Calculated properties

| compound | symmetry | case | functional | remark | binding energy of interstitial N to the vacancy (positive if they attract, without zero-point energy) [eV] | binding energy of interstitial N to the vacancy (positive if they attract, with zero-point energy from r2SCAN) [eV] |
|---|---|---|---|---|---|---|
| CoSi | P213 | N trapped at a vacancy of Si, N next to 3 Co | RPBE on rescaled r2SCAN geometries | not checked against measurements | 1.63 | 1.67 |